First-principles data

According to r²SCAN+SOC, Si2C (I-4m2, tetragonal) has an average DOS within approximately ±0.4 eV of the Fermi level of 0.111 states/eV per atom.
At the HSE06 level, the (001) surface of aragonite CaCO3 (Pnma) (7.9 Å film) shows an average nearest-neighbor distance of 1.492 Å, a geometric slab thickness excluding atomic radii of 6.811 Å and a closest atom–atom distance of 1.258 Å.
According to SevenNet-0 (machine-learned potential), SrPdAuAsBi (P4/nmm, tetragonal) has a volume of 25.1 Å^3/atom.
According to PET-OMat-S (machine-learned potential), Fe2Rh2Pt5 (010) (Fmmm, orthorhombic) (11.4 Å thick) has a surface energy of 1.96 J m⁻².
At the TM level, MgYAu2 (P4/mmm) shows an average DOS within approximately ±0.4 eV of the Fermi level of 0.532 states/eV per atom.
According to r2SCAN, a neutral selenium-on-copper antisite defect in CuMn2Se4 (Fd-3m, cubic) (28-site supercell, all Δμ = 0 relative to the elemental phases) has a ΔEf of 1.94 eV.
According to PBEsol, Sc4RhInGa2 (10-10) (R-3m, rhombohedral) (4.1 Å thick) has a surface energy of 1.45 J m⁻².
At the SevenNet-l3i5 (machine-learned potential) level, a neutral arsenic-on-phosphorus antisite defect in Hf2AsP (P6_3/mmc, hexagonal) (32-site supercell, all Δμ = 0 relative to the elemental phases) shows a ΔEf of 0.74 eV.
According to WC, NaFeP (101) (P4/nmm, tetragonal) (9.8 Å thick) has an average DOS within approximately ±0.2 eV of the Fermi level of 0.612 states/eV per atom and a maximum local spin moment of 1.589 Bohr magnetons.
At the PBEsol level, palladium replacing nickel in NiWO4 (P2/c, monoclinic) (x_Pd = 25%) (remark: not the ground state) shows a total spin moment ms of the cell of 4.001 Bohr magnetons and a maximum local spin moment of 1.492 Bohr magnetons.
According to r2SCAN, tantalum replacing molybdenum in W6Mo (Fmmm, orthorhombic) (x_Ta = 14.3%) has an average DOS within approximately ±0.4 eV of the Fermi level of 0.426 states/eV per atom.
According to PBEsol+U, antimony replacing copper (site 1 of 2) in CuPtF6 (P-1, triclinic) (1/6 substitution) has a total spin moment ms of the cell of 4 Bohr magnetons and a maximum local spin moment of 0.706 Bohr magnetons.
According to PBEsol, a neutral vacancy on the tin sublattice in Fe3GaSn2 (P6/mmm, hexagonal) (36-site supercell, all Δμ = 0 relative to the elemental phases) (remark: doubtful) has a ΔEf of 2.53 eV.
According to EAM (force field), Pt2Co5Cu (Cmmm, orthorhombic) has an incompressibility of 189 GPa.
At the PBEsol level, Rh3Co3Al2 (Pm, monoclinic) shows a unit-cell parameter a of 5.048 Å, a lattice parameter b of 3.948 Å, a lattice parameter c of 5.103 Å, a calculated density of 9.053 g/cc, an average nearest-neighbor distance of 2.445 Å and an average bond length from Rh to its 13 closest atoms of 2.658 Å.
According to PBEsol, zinc replacing copper in LaCuO3 (R-3c, rhombohedral) (1/8 substitution) (remark: doubtful) has a substitutional energy of -1.00 eV.
According to rVV10, silicon replacing antimony (3-fold site) in stibnite Sb2S3 (Pnma, orthorhombic) (1/16 substitution) has a substitutional energy of 0.57 eV.
According to r²SCAN+rVV10, HfZr2PtAu2Al3 (Amm2) has an average DOS within approximately ±0.4 eV of the Fermi level of 0.361 states/eV per atom.
At the HSE06 level, Sc6SnGeS4 (C2/m, monoclinic) (remark: doubtful: it includes the strain energy of another functional's geometry) shows a mixing energy relative to Sc3GeS2 and Sc3SnS2 in the P-3m1 structure of 31.73 meV atom⁻¹.
At the PBEsol level, the (100) surface of PoGa2Se4 (I4/m) (11.3 Å film) shows an EA of 4.61 eV.
At the HSE12s level, Ta4W3Mo4 (110) (C2/m, monoclinic) (13.3 Å thick) shows an average DOS within approximately ±0.2 eV of the Fermi level of 0.583 states/eV per atom.
According to PBEsol, a neutral vacancy on the indium sublattice (site 2 of 2) in MgIn2GeO6 (R3, rhombohedral) (supercell of 40 atoms) has a total spin moment ms of the cell of 3 Bohr magnetons and a maximum local spin moment of 0.338 Bohr magnetons.
At the SevenNet-0 (machine-learned potential) level, Zr4InC2S (P-6m2) shows an incompressibility of 129 GPa.
At the r²SCAN+rVV10 level, germanium replacing phosphorus in H3Sn2PCO3Cl2 (P-1, triclinic) (1/4 substitution) shows a total spin moment ms of the cell of 1.001 Bohr magnetons and a maximum local spin moment of 0.338 Bohr magnetons.